First-principles data

HSE06@PBE gives lutetium fluoride(101̄0) (P3̄m1) (t_film = 16.5 Å) a conduction band minimum below the vacuum level of 1.6 eV. revTPSS gives Sn₂GeSeTe₂(112̄0) (P3m1) (t_film = 8.5 Å) a conduction band minimum below the vacuum level of 4.0 eV.